DFT results

With r2SCAN+rVV10, we obtain for the band of the bend of OH bonded to In and Zn (mixed with the Ga-O stretch of O bonded to Ga and Si; the lower in wavenumber of 2 such; one mode per cell) at the reacting site after the step O-H* + O-SiH2(NEt2)* → (O)2SiH2* + HNEt2 (earlier: SiH2(NEt2)2 binds at O-H and loses NEt2 as HNEt2) on amorphous InGaZnO4 with 6.9 OH/nm² (A_cell = 1.2 nm²) (remark: such values missed their lab check in r2SCAN+rVV10; one small patch, and a learned potential made the glass; the product may have lower forms; less sure, as it couples to atoms that were held) a harmonic wavenumber of 537 cm-1.